Crystal	Symmetry	System	Theory	Remark	Result	expt.
CoAuGeSi	Pmn21	-3.6% biaxial strain in the (010) plane, other dimensions held	PBEsol	-	average nearest-neighbour interatomic distance 2.327 Å; shortest center-to-vertex distance in the Au coordination polyhedron 2.334 Å; longest Au–neighbour distance in the first coordination sphere 2.870 Å	-
Au	Fm-3m	-	PBE	-	D(E) averaged from about 0.2 eV below to about 0.2 eV above EF 0.281 states/eV per atom; avg. Fermi velocity vF 13.49 10⁵ m/s; arithmetic mean of the Voigt and Reuss shear moduli 21.07 GPa; Young's modulus (Voigt–Reuss–Hill average) 59.97 GPa; elastic stiffness coefficient c11 142.3 GPa; elastic stiffness coefficient c12 124.1 GPa	shear modulus = 27 GPa (polycrystal, pure, annealed), Young's modulus = 80 GPa (fcc, 298 K), C11 = 187 GPa (fcc, single crystal), C12 = 161 GPa (single crystal, 298 K)
chalcopyrite AlCuS2	-	-	PBE	-	ΔHf -0.87 eV atom⁻¹	-
ordered PbSi1.5Ge2.5	R3m	lattice parameters set to Sn2Si3Ge5 values	r2SCAN+rVV10	-	D(E) averaged from about 0.2 eV below to about 0.2 eV above EF 0.112 states/eV per atom	-
NiCoGeSi	Pmm2	under uniaxial strain of -1.5% in the [100] direction	SevenNet-l3i5 (machine-learned potential)	-	cell volume per atom 12.3 Å³/atom	-
MoSSe	P3m1	+1.5% biaxial strain in the (0001) plane	GFN1-xTB (tight binding)	doubtful: it relaxed to a cell whose proportions differ from the given one's by over 8%	cell volume per atom 19.5 Å³/atom	-
ordered ZnSe0.5Te0.5	P3m1	uniaxial [0001] strain of -3.6%, laterally clamped	PBE+D3(BJ)	-	calculated energy gap 0.91 eV	unstrained ZnSe0.5Te0.5 (alloy, F-43m): band gap = 2.3 eV
ordered W0.5Mo0.5Te2	-	nanosheet, under an in-plane biaxial strain of -0.8%	GLLB-SC	-	calculated energy gap 1.54 eV	-
B2Al2P3As	Amm2	-	PBEsol	-	bulk modulus B0 110 GPa	-
HgPb2I6	P3m1	-	GLLB-SC	-	calculated lowest direct band-gap energy E_dir 2.289 eV	-
SnPb4Se5	R-3m	+1% biaxial strain parallel to (0001), zero out-of-plane strain	PBEsol	-	average nearest-neighbour interatomic distance 3.049 Å; shortest center-to-vertex distance in the Se coordination polyhedron 3.010 Å; longest Se–neighbour distance in the first coordination sphere 3.073 Å	-
ZrNbN2	P3m1	strained +1.5% in shear between [0001] and [1-100]	r2SCAN+rVV10	-	D(E) averaged from about 0.2 eV below to about 0.2 eV above EF 0.655 states/eV per atom; avg. Fermi velocity vF 3.046 10⁵ m/s	-
ScPb2VO6	P4/mmm	-	PET-OMat-S (machine-learned potential)	without LO-TO splitting	highest Γ-point phonon frequency 705 cm-1	-
CaLaAuSi3	Amm2	-0.75% biaxial strain in the (001) plane	CHGNet 0.3.0 (machine-learned potential)	-	total energy per atom referenced to zero strain 0.347 meV per atom; average in-plane stress (σxx + σyy)/2 (tensile > 0) -0.356 GPa	-
Hg2SSe	P-4m2	on the lattice of Cd2SSe	PBEsol	without LO-TO splitting	highest Γ-point phonon frequency 238 cm-1	-
Zr2HfCN2	P3m1	under uniaxial strain of +2.4% in the [0001] direction	vdW-DF-cx	-	D(E) averaged from about 0.2 eV below to about 0.2 eV above EF 0.278 states/eV per atom	-